bare W(110), band of the C-H stretch of CH bonded to two C and two W (mixed with the C-H stretch of CH bonded to two C and W; 2 modes per cell) at the reacting site after the step RuCp2 → Ru(C5H5)* + C5H5*, 1.1 nm² cell by PBEsol (remark: the product may have lower forms) => mean internuclear distance r of the bonds taking part in the stretch 1.095 Å
Si(111), with one OH on each top Si atom, ordered monolayer of the silanetriol C8H20O3Si (O-H* + R-Si(OH)3 → O-Si(OH)2R* + H2O, R = octyl) by r²SCAN+rVV10 on rev-vdW-DF2 geometries (remark: this kind of calculation missed its lab check; the silanes aren't cross-linked) => grafting density that minimizes the energy per molecule (candidates 3.13 and 3.91) 3.13 molecules/nm²
reaction Al(acac)(CH3)2* → Al(acac)(CH3)* + CH3* on Al/Cu-terminated η2-CuAl(001) (axes b < c < a), acac: acetylacetonate by rev-vdW-DF2 => d(Al–C) at the transition state for the bond being cleaved 2.07 Å, abs(ν_imag) at the TS, rigid slab 56 cm-1, q_Bader(ads) at the TS -1.73 e, ΔZPE‡ (forward) -0.01 eV
cyclo[C(CH2CH3)(O)CHCCCH] adsorbed on Ir(100) by rev-vdW-DF2 => net atoms-in-molecules (AIM) charge of the adsorbate -0.90 e, work function change upon adsorption at one adsorbate per 1.19 nm² -0.77 eV, maximum harmonic vibrational wavenumber of the adsorbate 3077 cm-1
amorphous In-Ga-O with In:Ga = 1:2, O atom (bonded to 3 In at 2.03 to 2.14 Å), pristine, quenched model 7 by HSE06 on r²SCAN geometries (remark: such values missed their lab check; a learned potential made the glass) => ¹⁷O C_Q 4.83 MHz
gaseous Sc(NH2), name: amidoscandium by binary-encounter-Bethe (BEB) theory on G0W0 levels//ωB97X-D3(BJ) (remark: not checked against measurements) => total electron-impact ionization cross section at 8 eV 1.04 Å², total electron-impact ionization cross section at 10 eV 2.03 Å², total electron-impact ionization cross section at 12 eV 3.01 Å², total electron-impact ionization cross section at 15 eV 4.26 Å², total electron-impact ionization cross section at 20 eV 5.86 Å², total electron-impact ionization cross section at 30 eV 7.53 Å²
amorphous phase of In-Ga-Zn-O with 2:3:1 cation stoichiometry, In atom (neighbours O at 2.01, 2.05, 2.05 and 2.14 Å; nearest metal Ga at 3.25 Å; 2.36 Å from the defect) at an O vacancy (charge +2; the missing O was bonded to 3 In; nearest metals In at 2.2 Å, In at 2.4 Å, In at 2.7 Å, Ga at 2.8 Å and Zn at 3.3 Å) by r2SCAN (remark: not checked against measurements; a learned potential made the glass; without the cell's charged background, about 0.2 eV higher per unit of positive charge; with the core hole its sign may differ) => In 1s binding energy shift without final-state effects, relative to the In average in the defect-free film 0.24 eV, In 1s binding energy shift in the initial-state approximation, relative to the same atom without the defect 0.60 eV
Ge(111) surface with each topmost Ge atom bonded to one H atom, etch step Br2(g) → Br (on a further Ge) + Br (on a further Ge), with the surface's Ge-Ge and Ge-Ge parted, and Ge-H formed (the first reaction of Br2 near the Ge-Ge back bond of (*Ge)GeBr3), 1.25 nm² supercell by RPBE//r²SCAN+rVV10 (remark: r2SCAN+rVV10 missed its lab check on barriers; a lower path may exist; another bond may react more easily) => activation energy from the adsorbed state 0.71 eV, TS energy relative to isolated reactants 0.96 eV, energy barrier for the reverse reaction 0.68 eV, overall energy barrier (largest rise from any state to a later one) 0.96 eV
O_i near the a-HfO₂/1L-WSe₂ interface, amorphous HfO₂ layer, 6.8 Å away from interface 2, bonded to 3 hafnium atom(s) when the charge is 0 and 3 when it is -2 by HISS (remark: one site in one model; shallow levels aren't counted; its depth differs with its charge) => stable charge state across the band gap of monolayer WSe₂ -2 e
4-atom tungsten nucleus on the clean RuAl(110) surface, lowest in energy among the heaped or upright isomers by PBEsol => d_min(W-W) in the cluster 2.37 Å, closest contact with a surface Ru atom 2.42 Å, Bader net charge on the supported cluster (positive = electron-deficient) 0.00 e, cluster-projected net spin moment, Hirshfeld scheme 0.0 μ_B, adhesion energy relative to the free cluster frozen in its supported geometry (positive = bound) 12.99 eV
Si₂N₂O (amorphous), reaction Si-N + H2S → Si-SH + H-N of one molecule with one Si-N bond, product, typical Si–N bond of 1.73 Å, attacked Si: 1 O, 3 N, leaving N: 3 Si at 108°, 111° to the bond by r²SCAN+rVV10 (remark: a learned potential made the glass; the attacked bond doesn't fully break) => Si(attacked)–N(leaving) distance 1.95 Å, interatomic distance from the attacked Si center to the S of the reacting molecule 2.22 Å, S(molecule)–H(transferred) distance 3.22 Å, N···H distance (leaving atom to transferred atom) 1.04 Å
an O vacancy with added 2 H near the interface of amorphous La2O3 on amorphous SiO2, 6.0 Å into the amorphous SiO2 from interface 1 by r2SCAN (remark: one site in one model; one charge is only metastable; the same calculation in HSE06 missed its lab check) => (+1/0) charge transition level above the VBM of amorphous La₂O₃ -1.64 eV